crystal & space group & functional & calculated E$_g$ [eV] \\
\hline
La4Ir2Rh & C2/m & vdW-DF2 & 0.00 \\